Calculated properties

| compound | symmetry | case | expt. | theory | remark | result |
|---|---|---|---|---|---|---|
| Pb3Bi2 | P-3m1 | - | - | PET-OMat-S (machine-learned potential) | doubtful: it relaxed to a cell whose proportions differ from the given one's by over 8% | lowest zone-center optical phonon frequency (negative if imaginary) 33.40 cm^-1 |
| WMo3S4Se4 | P3m1 | +3% uniaxial strain along [11-20] | - | GFN1-xTB (tight binding) | doubtful: it relaxed to a cell whose proportions differ from the given one's by over 8% | calculated E_gap 0.2 eV |
| Sr2BiTaO6 | R-3 | +3% biaxial strain in (0001), no Poisson relaxation | - | hybrid DFT (HSE06) | - | calculated E_gap 3.4 eV |
| AlB2N2P | Imm2 | - | - | DFT (PBE) | - | near-Fermi-level density of states (DOS, window half-width ≈ 0.2 eV) 0.093 states/eV per atom |
| Nb3AsP2 | C2 | - | - | DFT (r2SCAN) | doubtful: the k-mesh, or the interpolation on it, may be too coarse | shortest As–X distance (X in the first shell) 2.590 Å |
| W3MoS6Se2 | Imm2 | - | - | PBE+D3(BJ) | - | harmonic average of the effective mass of holes over crystal directions 0.724 m_0 |
| rock-salt TiN | Fm-3m | +5.4% shear strain between [110] and [001] | - | DFT (PBEsol) | - | near-Fermi-level density of states (DOS, window half-width ≈ 0.2 eV) 0.420 states/eV per atom; average electron speed at the Fermi level 7.002 10⁵ m/s |
| SiC | P3m1 | +3% biaxial strain in (10-10), no Poisson relaxation | unstrained SiC (cubic, F-43m): smallest direct gap 6.0 eV (300 K) | DFT (PBE) | - | calculated minimum direct band gap 2.786 eV |